First-principles data

| Compound | Case | Functional | Remark | Result |
|---|---|---|---|---|
| Si2(a) → 2 Si(a) step on an Al3Ta(110) slab with Al termination | - | optB88-vdW//rev-vdW-DF2 | not checked against measurements | ΔE_rxn (species adsorbed separately) 0.72 eV |
| bond scission of adsorbed MoO2I2 that gives MoOI2* and O* on molybdenum (111) | - | rev-vdW-DF2 | this method puts whole depositions too far uphill; a bond is so stretched that an adsorbate may be little more than its pieces | ΔE_rxn (species adsorbed separately) 0.14 eV |
| (101)-oriented α-cristobalite SiO2 with 4.9 single surface silanol groups per square nanometer | etch step (*O)2SnF2 + HCl(g) → (*O)SnClF2 + *OH (HCl breaking the Sn-O back bond; once the site has reacted with 1 HF; Sn in place of the reacting Si atom; the site also has a dative bond to *OH), 1.63 nm² cell | r2SCAN+rVV10 | not checked against measurements | energy change on forming the product from the separated reactants at the most favourable site identified -1.15 eV |
| bond scission of adsorbed CH2CHCO that gives CHCHCO* and H* on ruthenium (0001) | - | rev-vdW-DF2 | not checked against measurements | ΔE_rxn (species adsorbed separately) -0.36 eV |
| reaction Ti(N(CH3)2)3(Cp)* → Ti(cyclo[CCHCHCHCH])(N(CH3)2)3* + H* on Al-terminated Al3Ti(110) | - | rev-vdW-DF2 | this method puts whole depositions too far uphill | ΔE_rxn (species adsorbed separately) 0.02 eV |
| bond scission of adsorbed SiH2 that gives SiH* and H* on copper (111) | - | RPBE//rev-vdW-DF2 | not checked against measurements | ΔE_rxn (species adsorbed separately) -0.03 eV |
| CH3NH2 dissociation into CH3 and NH2 on the Ni-terminated (100) surface of δ-Ni2Si (lattice axes b < a < c) | - | r2SCAN+rVV10//rev-vdW-DF2 | not checked against measurements | ΔE_rxn (species adsorbed separately) -0.30 eV |
| bare TiN(100) | reaction WF6 → WF5* + F* at a full inhibitor layer of aniline (bound by aniline → C6H6N* + ½ H2; 4.5 per nm²), less one molecule per cell,, 1.78 nm² cell | r2SCAN+rVV10 | not checked against measurements | ΔE_rxn (separated reactants → adsorbed products) -3.74 eV |
| otherwise bare Al0.25Ga0.75N(10-10) | reaction CH3* + H* → CH4(g) (recombinative desorption) at two bonded surface atoms (Ga-CH3 and N-H), 1.29 nm² cell | ωB97M-V//r2SCAN+rVV10 | not checked against measurements; one random arrangement of the alloy | energy of reaction to the separated products 1.77 eV; surface reaction energy excluding product desorption 1.48 eV; energy required to desorb the gaseous product 0.29 eV |
| surface reaction HCO(ads) → CO(ads) + H(ads) on C49-TiSi2(021) with Si termination (lattice parameters a < c < b) | - | optB88-vdW//rev-vdW-DF2 | not checked against measurements | ΔE_rxn (species adsorbed separately) -0.03 eV |
| amidinate ligand loss Al(Me-amd)I2* → AlI2* + Me-amd* on mixed Al/Sc-terminated Al3Sc(111) | Me-amd: N,N'-dimethylacetamidinate | rev-vdW-DF2 | this method puts whole depositions too far uphill; an adsorbate has partly split | ΔE_rxn (species adsorbed separately) 0.20 eV |
| bare Co(0001) | reaction Ru(EtCp)2 → C14H17Ru* + H* (by C-H scission; Ru(EtCp)2 = bis(ethylcyclopentadienyl)ruthenium) at a full inhibitor layer of butanethiol (bound by BuSH → C4H9S* + ½ H2; 6.1 per nm²), less one molecule per cell,, 1.47 nm² cell | r2SCAN+rVV10 | not checked against measurements | ΔE_rxn (separated reactants → adsorbed products) 0.83 eV |
| bond scission of adsorbed W(C2H5)F4 that gives W(C2H5)F3* and F* on tungsten (110) | - | optB88-vdW//rev-vdW-DF2 | this method puts whole depositions too far uphill | ΔE_rxn (species adsorbed separately) -0.49 eV |
| cleavage of surface-bound acetylacetonate into adsorbed CH3C(O)CHC(CH2)O and one hydrogen adatom on the (111) face of Pt | acac: acetylacetonate | RPBE//rev-vdW-DF2 | not checked against measurements | ΔE_rxn (species adsorbed separately) -0.11 eV |
| reaction Pt(acac)* + H* → Pt* + Hacac* on Si-terminated PtSi(011) (axes b < a < c) | Hacac: acetylacetone (enol), acac: acetylacetonate | RPBE//rev-vdW-DF2 | this method puts whole depositions too far uphill | ΔE_rxn (species adsorbed separately) 0.96 eV |
| elementary step SiHI* + * → SiH* + I* on tetragonal WSi2(112) with Si termination | - | r2SCAN+rVV10//rev-vdW-DF2 | not checked against measurements | ΔE_rxn (species adsorbed separately) -0.36 eV |
| formation of MoO(NH)Cl3* and Cl* from MoO(NH)Cl4* on the Mo/N-terminated β-Mo2N(001) slab | - | r2SCAN+rVV10//rev-vdW-DF2 | this method puts whole depositions too far uphill | ΔE_rxn (species adsorbed separately) -2.56 eV |
| the reaction Rh(acac)* → Rh(CH3C(O)CHC(CH2)O)* + H* on Rh(111) | acac: acetylacetonate | RPBE//rev-vdW-DF2 | this method puts whole depositions too far uphill | ΔE_rxn (species adsorbed separately) -0.15 eV |
| surface reaction CH3O_ads → CH3_ads + O_ads on Ti5Si3(0001), Si/Ti termination | - | rev-vdW-DF2 | not checked against measurements; the program warned about an electronic state; an adsorbed atom has sunk below the surface | ΔE_rxn (species adsorbed separately) -2.77 eV |
| amorphous Si3N4 with 4.3×10¹⁴ cm⁻² NH2 and 4.3×10¹⁴ cm⁻² NH | reaction NH2* + phenol → OPh* + NH3, 1.16 nm² cell | r2SCAN+rVV10 | not checked against measurements; its edge-sharing tetrahedra may be unusually reactive; one patch of a glass that a learned potential made; the slab has a lower form | ΔE_rxn (separated reactants → adsorbed products) -1.25 eV; overall energy change of reaction from isolated reactants to isolated products -0.73 eV; energy of desorption of the volatile product 0.51 eV |
| Si(001)-(2×1):Br surface, apart from the reacting sites | reaction BH3(g) → BH2* + H* (dissociative adsorption) at the two atoms of one dimer (bare Si and bare Si), 2.36 nm² cell | HSE06-D3(BJ)//r2SCAN+rVV10 with a ωB97M-V cluster correction | not checked against measurements | reaction energy with the separated reactants as the zero of energy, to the product -2.22 eV |
| Ti(CH3)Cl3* ⟶ Ti(CH3)Cl2* + Cl* at the Al-terminated (110) facet of γ-phase TiAl | - | rev-vdW-DF2 | this method puts whole depositions too far uphill | ΔE_rxn (species adsorbed separately) 0.48 eV |
| bond scission of adsorbed IrO2 that gives IrO* and O* on iridium (211) | - | RPBE//rev-vdW-DF2 | this method puts whole depositions too far uphill | ΔE_rxn (species adsorbed separately) -1.19 eV |
| adsorbate-free (010) face of NiSi (Miller indices referred to the Pnma cell with b shortest) | reaction MoCl5 → MoCl4* + Cl* at a full inhibitor layer of aniline (bound by aniline → C6H6N* + H*; 2.7 per nm²), less one molecule per cell,, 1.13 nm² cell | rev-vdW-DF2//r2SCAN+rVV10 | not checked against measurements; other bonds change too; the slab has a lower form | ΔE_rxn (separated reactants → adsorbed products) -3.17 eV |
| Cl loss from TaCl5* to give TaCl4* and Cl* on the N-terminated (10-11) facet of epsilon-TaN | - | optB88-vdW//rev-vdW-DF2 | this method puts whole depositions too far uphill | ΔE_rxn (species adsorbed separately) -1.76 eV |
| reaction cyclo[C(CHCH2)CCHCHCH]* → cyclo[C(CH)CCHCHCH]* + CH2* on Si-terminated IrSi(011) (axes b < a < c) | - | RPBE//rev-vdW-DF2 | not checked against measurements | ΔE_rxn (species adsorbed separately) 0.22 eV |
| elementary step MoCl5* + * → MoCl4* + Cl* on Mo5Si3(110) with Si termination | - | r2SCAN+rVV10//rev-vdW-DF2 | this method puts whole depositions too far uphill; a bond is so stretched that an adsorbate may be little more than its pieces | ΔE_rxn (species adsorbed separately) -1.15 eV |
| hydroxylated α-Al2O3(0001), with 15.3 bridging OH per nm² | reaction O-H* + O-SiH3* → (O)2SiH2* + H2 (later ligand exchange; following O-H* + SiH3(NiPr2) → O-SiH3* + HNiPr2; the grafted Si is bonded to one O of the surface), 1.37 nm² cell | RPBE//r2SCAN+rVV10 | not checked against measurements | energy of reaction to the separated products -0.43 eV; surface reaction energy excluding product desorption -0.41 eV; energy required to desorb the gaseous product -0.02 eV |
| (001)-(2×1) surface of Ge, clean away from the reaction site | reaction BH* → B* + H* (decomposition of an adsorbed fragment; the group's H moves to a surface Ge atom that is two bonds from its site) bridging the two atoms of one dimer (Ge and Ge), 2.56 nm² cell | HSE06-D3(BJ)//r2SCAN+rVV10 | not checked against measurements | reaction energy ΔE 0.31 eV |
| aminated monoclinic HfO2(001), with 3.8 bridging NH2 and 3.8 bridging OH per nm² | etch step *Hf + *OH + HBr(g) → *Hf-Br + H2O(g) (HBr turning OH into H2O), 1.06 nm² cell | HSE06-D3(BJ)//r2SCAN+rVV10 | not checked against measurements; other bonds change too; the surface is metastable, as it has a lower form | ΔE_r from isolated reactants to desorbed products 0.49 eV; reaction energy from the separated reactants to the adsorbed products, before desorption -1.65 eV; E_des(product) 2.14 eV |
| Si0.5Ge0.5(100)-(2×1), with one F on each dimer atom | etch step (*Ge)(*GeF)(*Si)SiF → the surface without it + SiF2(g) (SiF2 leaving, with its neighbour's F), at a site where one Si atom starts bonded to F at 1.59, Si at 2.36, Ge at 2.39, Ge at 2.47 Å, 1.22 nm² cell | r2SCAN+rVV10 | this method missed its lab check on desorption; for the first to leave a perfect terrace; one random arrangement of the alloy; other bonds change too | E_rxn to the isolated products 3.15 eV |
| the reaction SiCl2N(CH3)2* → SiClN(CH3)2* + Cl* on Si-terminated Mo3Si(110) | - | optB88-vdW//rev-vdW-DF2 | not checked against measurements | ΔE_rxn (species adsorbed separately) 0.06 eV |